Calculations on Y$_{7}$ScIn$_{4}$N$_{12}$ in I4/mmm with PBEsol yield a ΔE$_{mix}$ vs. P4/mmm Sc$_{2}$InN$_{3}$ and P4/mmm Y$_{2}$InN$_{3}$ of 14.22 meV atom⁻¹.
With PBEsol, we obtain for MgCd$_{2}$C$_{3}$N$_{6}$ in C2/m a relative permittivity ε$_{r}$ (electronic contribution, averaged over directions) of 4.231 and a static refractive index n(0) averaged over directions of 2.057.